4H-carborundum (space group P63mc, #186), Sr_{C} defect, lattice site of multiplicity 2 and Wyckoff letter a, bonded to 4 Si, bond lengths averaging 1.89 Å by DD-RSH-CAM → closest strontium–silicon distance, charge state +2 2.53 Å, off-center displacement of Sr (charge state +2) 0.93 Å, closest strontium–silicon distance, charge state +1 2.52 Å, off-center displacement of Sr (charge state +1) 0.90 Å, closest strontium–carbon distance, charge state -1 2.51 Å, off-center displacement of Sr (charge state -1) 0.89 Å